{"formula": "aqueous Si-N acid hydrolysis of Si(NH2)3-NH2 (SiN cluster model) with H3O⁺", "case": "extra explicit waters: 6, etchant: 1 M, mechanism: associative", "xc": "LC-ωPBE-D3(BJ)/SMD//B3LYP-D4", "remark": "this method missed its lab check", "ΔG(separated reactants → reactant complex) at 25 °C [kJ/mol]": -27.4, "free energy of the Si–O bond-forming transition state TS1 relative to the isolated reactants at 25 °C [kJ/mol]": -13.3, "Gibbs free energy of the first intermediate (adduct) relative to the separated reactants at 25 °C [kJ/mol]": -37.0, "ΔG(IM2) relative to isolated reactants (adduct, T = 25 °C) [kJ/mol]": -18.0, "relative Gibbs energy of intermediate 3 (adduct, 25 °C, separated reactants = 0) [kJ/mol]": -95.7, "fourth transition-state free energy with respect to infinitely separated reactants (silicon–nitrogen bond cleavage, 25 °C) [kJ/mol]": -52.4}
{"formula": "Al(Me-amd)(C2H5) adsorbed on Al-terminated Ni2Al3(10-11)", "case": "Me-amd: N,N'-dimethylacetamidinate", "xc": "rev-vdW-DF2", "remark": "this method missed its lab check", "formation energy referenced to solid Al and gas-phase CH4, NH3 and H2 [eV]": 2.54}
{"formula": "amorphous In-Zn oxide (In:Zn = 1:1)", "case": "nearest metal to an H on metal at an O vacancy holding one H (charge +1)", "xc": "r2SCAN ΔSCF", "remark": "not checked against measurements; a learned potential made the glass; without the cell's charged background, about 0.2 eV higher per unit of positive charge; some sites include a lasting rearrangement of the glass", "avg. ΔBE(In 3d) (7 In sites, vs. mean In BE of the defect-free film) [eV]": 0.13, "In 3d binding energy minus its mean value in the defect-free film (minimum over 7 In sites) [eV]": -0.12, "XPS binding-energy shift of In 3d from the indium average in the defect-free film (highest value among 7 sites where the probed atom is In) [eV]": 0.64, "In 3d core-level shift (CLS) from the mean In 3d binding energy of the defect-free film, averaged over the 4 sites with 4 O and 1 H nearest neighbours [eV]": 0.29, "In 3d core-level shift (CLS) from the mean In 3d binding energy of the defect-free film, averaged over the 3 sites with 5 O and 1 H nearest neighbours [eV]": -0.08}
{"formula": "anatase (titanium dioxide)", "case": "Ni substituting for Ti (Ni(Ti)), charge -2, spin 1, about D2d symmetry, nucleus: O with 2 Ti at 1.83 to 1.91 Å and 1 Ni at 2.01 Å, 2.01 Å from the atom with the most spin, mean of 4 alike", "xc": "r2SCAN on HSE06 geometries", "remark": "in a test radical the isotropic part was over 25% off the all-electron value", "¹⁷O Fermi contact term [MHz]": -24.3, "¹⁷O dipolar hyperfine coupling T (A∥ = a_iso + 2T) [MHz]": -3.33}
{"formula": "clean Cu(111) surface", "case": "C atom (bonded to 2 H, C and Zn; one of 2 alike) of intact adsorbed ZnEt2, 0.67 nm⁻² coverage", "xc": "r2SCAN ΔSCF on r2SCAN+rVV10 geometries", "remark": "its lab check passed, but had no case like this; at best metastable, as a reacted form is lower", "EB(C 1s) (EF = 0, calibrated to one experimental line) [eV]": 282.95}
{"formula": "O vacancy plus F close to the interface between orthorhombic-phase Hf0.5Zr0.5O2(100) and amorphous SiO2", "case": "distance from interface 1 into the amorphous SiO2: 1.9 Å", "xc": "HISS", "remark": "one site in one model; not checked against measurements", "detachment energy of fluorine as a free atom, with the charge state staying at +1 [eV]": 6.40, "detachment energy of fluorine as a free atom, with the charge state staying at 0 [eV]": 3.08, "binding energy (positive if bound) relative to a free F atom (Fermi level at mid-gap of orthorhombic Hf0.5Zr0.5O2) [eV]": 5.02, "binding energy (positive if bound) relative to a free F atom (Fermi level at the CBM of orthorhombic Hf0.5Zr0.5O2) [eV]": 6.65}
{"formula": "beta-gallium(III) oxide", "case": "complex formed by C substituting for O and Zr substituting for Ga (C(O)–Zr(Ga)), charge -1, on the Ga site with 6 O at 1.94 to 2.08 Å and the O site with 4 Ga at 1.87 to 2.08 Å, atom: Zr with 5 O at 2.02 to 2.30 Å and 1 C at 2.10 Å, part of the defect", "xc": "r²SCAN", "ground-state q_Bader(Zr) [e]": 2.52}
{"formula": "zinc-blende GaAs", "sg": "F-43m", "case": "S on As's site next to Si on Ga's site, charge 0, C3v symmetry, local vibrational mode: the 2nd highest of 3, shared by the defect's S and Si, 2-fold degenerate", "xc": "HSE06 at r2SCAN's lattice", "harmonic mode frequency ω (64-site supercell, Brillouin zone sampled at one point) [cm⁻¹]": 329}
{"formula": "shorted FeCAP made of (001)-oriented Pca21 ZrO2 and W(110) electrodes", "case": "8 cation planes thick, bcc W strained to fit the film, abrupt single-domain model, polarization counted from cubic fluorite, with 1 O added for each outermost cation at its top interface, polarized toward the top interface", "xc": "LDA on r2SCAN+rVV10 geometries", "remark": "not checked against measurements; includes any change in the interface's reconstruction", "uncorrected oxygen incorporation energy at the stoichiometric interface with respect to O2 at 0 K [eV per O added]": -4.37}
{"formula": "NH2NH adsorbed on Ir(111) precovered with 2.5 Me-amd per nm²", "case": "1.61 nm² cell, Me-amd: N,N'-dimethylacetamidinate", "xc": "RPBE//rev-vdW-DF2", "remark": "the same calculation in rev-vdW-DF2 missed its lab check on clean surfaces; the clean surface's cell may differ in width", "ΔE_ads relative to the clean surface (positive = weaker adsorption) [eV]": 0.59}
{"formula": "calcium fluoride", "sg": "Fm-3m, #225", "case": "interstitial Co (Co(i))", "xc": "r2SCAN with HSE06 band edges", "remark": "a lower state may be missing; less sure for a partly filled d or f shell; an unsure finite-size correction; the carriers may be the host's own; a charge may not be stable; the host's gap may be too narrow", "(+3/+2) thermodynamic transition level above the valence band edge [eV]": 0.60, "(+3/+2) thermodynamic transition level below the conduction band edge [eV]": 8.85}
{"formula": "lone N ad-atom on Pt(100)", "xc": "transition-state theory on r2SCAN+rVV10", "remark": "this method missed its lab check on barriers", "jump rate per path along the easiest diffusion direction at 25 °C [s⁻¹]": 3.1e+07, "jump rate per path along the easiest diffusion direction at 100 °C [s⁻¹]": 3.9e+08, "jump rate per path along the easiest diffusion direction at 250 °C [s⁻¹]": 7e+09, "jump rate per path along the easiest diffusion direction at 400 °C [s⁻¹]": 3.5e+10}
{"formula": "hydroxylated (101) face of α-cristobalite SiO2 with 4.9 OH nm⁻² present as single silanols", "case": "band of the Si-O stretch of O bonded to La and Si (the lower in wavenumber of 2 such; one mode per cell) at the reacting site before the step La-O-H* + HfCl4 → La-O-HfCl3* + HCl (earlier: LaCp3 binds at O-H and loses Cp as CpH, then H2O replaces the grafted group's Cp with OH, releasing CpH (twice)), supercell cross-section 1.6 nm²", "xc": "rev-vdW-DF2", "remark": "such values missed their lab check in r2SCAN+rVV10; other bonds also changed, which the equation doesn't show", "vibrational frequency in the harmonic approximation [cm⁻¹]": 998}
{"formula": "CH3CH(CH3)OH(ads) → CH3CH(CH2)OH(ads) + H(ads) on chd-precovered (1.9 nm⁻²) Ru(0001)", "case": "1.59 nm² cell, chd: 1,3-cyclohexadiene", "xc": "rev-vdW-DF2", "remark": "this method missed its lab check on clean surfaces' barriers; any barrier to entering the layer is left out", "apparent activation barrier, referenced to the gas-phase reactant [eV]": 0.01}
{"formula": "a bilayer of PtSSe (Se-Pt-S from the bottom) on SnS2 midway between AbC AcB and AbC BaC stacking", "case": "sites lettered from the bottom, anions in capitals, strained to a common lattice", "xc": "rev-vdW-DF2", "remark": "not checked against measurements", "electrostatic potential of the top vacuum region relative to the bottom one [mV]": -724.0}
{"formula": "gaseous SnCl2(C2H4)", "case": "name: dichloro(ethylene)tin", "xc": "binary-encounter-Bethe (BEB) theory on G0W0 levels//ωB97X-D3(BJ)", "remark": "not checked against measurements", "total electron-impact ionization cross section at 70 eV [Å²]": 17.0, "total electron-impact ionization cross section at 100 eV [Å²]": 16.0, "total electron-impact ionization cross section at 200 eV [Å²]": 12.1, "total electron-impact ionization cross section at 500 eV [Å²]": 6.81, "total electron-impact ionization cross section at 1000 eV [Å²]": 4.06}